Calculated properties

* PdWNb2 (Cmmm, No. 65): r2SCAN meta-GGA formation enthalpy -0.17 eV atom⁻¹
* ZnScY4 (P4/mmm, No. 123): r2SCAN meta-GGA formation enthalpy -0.08 eV atom⁻¹